{"formula": "La2Mn2O3Te2", "sg": "Immm", "xc": "HSE", "ρ [g/cm³]": 6.331, "mean nearest-neighbour (NN) spacing [Å]": 2.422, "lattice parameter a [Å]": 4.176, "unit cell dimension c [Å]": 20.78, "avg. NN distance at the Te site (4 neighbors) [Å]": 2.982}